Simulation summary

LaCrSi (Pnma)
functional: DFT-r2SCAN
distance to the convex hull: 44 meV atom⁻¹
cohesive energy per atom: 4.52 eV atom⁻¹
density: 5.51 g/cm³

Y3LaRb4Te8 (R-3m)
functional: r²SCAN+rVV10
distance to the convex hull: 5 meV atom⁻¹
cohesive energy per atom: 4.21 eV atom⁻¹
density: 4.86 g/cm³
ΔHf (incl. SOC): -1.668 eV atom⁻¹